Simulation summary

When rhombohedral ordered Cd$_{0.5}$Zn$_{0.5}$O (space group R3m, #160) (biaxial ε$_{∥}$ = +0.5%, (0001) plane) is calculated with PBEsol, the volume per atom is 14 Å³ per atom.

We ran MACE-MPA-0 (machine-learned potential) on trigonal InGa$_{2}$As$_{2}$Sb (space group P3m1, #156) (biaxial ε$_{∥}$ = -1%, (10$\bar{1}$0) plane) and found that its volume per atom is 28 Å³ per atom.

When HfTiV2O8 (space group Cm) (+1.2% biaxial strain in the (010) plane) is calculated with PET-OMat-S (machine-learned potential), the volume per atom is 13 Å³ per atom.

When monoclinic RbTlBi$_{2}$O$_{4}$ (rubidium thallium bismuth oxide) (space group C2, #5) (+1% uniaxial strain parallel to [100]) is calculated with MACE-MPA-0 (machine-learned potential), the volume per atom is 24 Å³ per atom.